CaAg3Zn2 (P63/mmc)
functional: r2SCAN
mean Bader charge (Ca): 1.42 e
mean Bader charge (Ag): -0.51 e
mean Bader charge (Zn): 0.06 e

Sc2TiP3 (C2/m)
functional: r2SCAN
colour CIELAB (L*): 71
colour CIELAB (a*): -1
colour CIELAB (b*): 0.00
colour CIELAB (C*): 1

LaAu3 (P63/mmc)
functional: r2SCAN
elastic constant (C11): 97.7 GPa
elastic constant (C12): 60.4 GPa
elastic constant (C13): 89.5 GPa
elastic constant (C33): 154 GPa
elastic constant (C44): 36.5 GPa

GaCr2VO6 (R3)
functional: r2SCAN+U
calculated least direct gap: 1.63 eV

Ti3Ir4Al8 (Fm-3m)
functional: r2SCAN
shear modulus: 103 GPa
Young's modulus: 258 GPa
Poisson ratio: 0.26
density: 8.41 g/cm³
hydrostatic bulk modulus: 176 GPa
universal anisotropy index: 0.15

Sr2Ir12Si7 (P-6)
functional: r2SCAN
elastic constant (C11): 327 GPa
elastic constant (C12): 163 GPa
elastic constant (C13): 188 GPa
elastic constant (C33): 305 GPa
elastic constant (C44): 130 GPa

Sc4Mg5Pd2 (P2/m)
functional: r2SCAN
plasma frequency: 3.16 eV
rms Fermi velocity: 3.46 ×10⁵ m/s
resistivity times mean free path: 18.6 ×10⁻¹⁶ Ω m²
lowest plasma frequency: 2.84 eV
highest plasma frequency: 3.69 eV
resistivity times mean free path along best axis: 15.0 ×10⁻¹⁶ Ω m²

Na5GeP3 (P21/c)
functional: r2SCAN
bulk over shear modulus: 1.79
longitudinal sound speed: 4.87 km/s
transverse sound speed: 2.75 km/s
mean sound speed: 3.06 km/s
Debye temperature: 328 K
minimum lattice thermal conductivity: 0.75 W/(m K)

Au6Zn5Al (C2/m)
functional: r2SCAN
reflectance (450 nm): 71 %
reflectance (550 nm): 69 %
reflectance (633 nm): 69 %
reflectance (650 nm): 69 %

NiSiSb (P21/c)
functional: r2SCAN
states at Fermi level with spin-orbit coupling: 0.11 per eV per atom

NaPH (P1)
functional: r2SCAN
mean electron mass: 0.48 electron masses

ordered SnTe0.5Se0.25S0.25 (P2/m)
functional: r2SCAN+rVV10
electrons per atom (filled shells, Sn 5s): 1.9
band centre from the Fermi level (filled shells, Sn 5s): -6.62 eV
electrons per atom (filled shells, Sn 5p): 1.8
electrons per atom (filled shells, Te 5s): 1.8
band centre from the Fermi level (filled shells, Te 5s): -11.93 eV
electrons per atom (filled shells, Te 5p): 4.3

Tl3AgPu2Se6 (C2/m)
functional: r2SCAN+rVV10
electron density of states mass: 9.0 m_e
effective density of conduction states at 300 K: 6.8e+20 per cm³
distance to the next conduction band of its spin: 0.00 eV
hole mass: 2.5 m_e
hole density of states mass: 5.5 m_e
effective density of valence states at 300 K: 3.3e+20 per cm³

Fe13Ga3 (Amm2)
functional: r2SCAN
volume: 12.1 Å³ per atom

Li2Pb2NpO6 (P-3)
functional: r2SCAN+rVV10
field gradient Vzz (Li): 0.197 ×10²¹ V/m²
field gradient's asymmetry (Li): 0.00
quadrupole coupling size (Li): 0.191 MHz
highest NQR line (Li): 0.095 MHz
field gradient Vzz (Pb): -37.5 ×10²¹ V/m²
field gradient's asymmetry (Pb): 0.00

Mn2NiAuN (P4/mmm)
functional: r2SCAN
reflectance (450 nm): 45 %
reflectance (550 nm): 52 %
reflectance (633 nm): 46 %
reflectance (650 nm): 46 %